crystal; symmetry; case; method; theoretical band-gap energy [eV]
Co2Sc5; No. 15; -; HSE06; 0.00
Al4As4CdSe; No. 160; (11-20) surface, 4.0 Å film; r2SCAN; 2.46
MnCu4S5; I-4; -; BEEF-vdW; 0.00
Al3CuTi2; No. 194; -; LDA; 0.00